AlHCl$_2$ adspecies on the Al termination of CuAl$_2$(001) (theta phase) | rev-vdW-DF2 | shortest aluminum-aluminum bond from adsorbate to surface 2.58 Å | nearest surface Al distance from adsorbate Cl 2.47 Å | nearest surface Al distance from adsorbate H 1.75 Å | length of the longest Al-Cl bond within the adsorbed species 2.26 Å | d_Al–H of the adsorbed species 1.74 Å